## O vacancy with added 2 H near the interface of amorphous Al2O3 on ZnO(11-20), 0.5 Å into the amorphous Al2O3 from interface 1
HISS results
remark: one site in one model; a metastable level in HSE06; the same calculation in HSE06 missed its lab check
transition level above valence band of ZnO (+1/0): 1.49 eV